Computed values

Calculations on Rb2NiSnBr6 (Fm-3m) with DFT-HSE06 yield a calculated min. direct gap of 2.13 eV and a calculated fundamental gap including spin–orbit effects of 1.97 eV.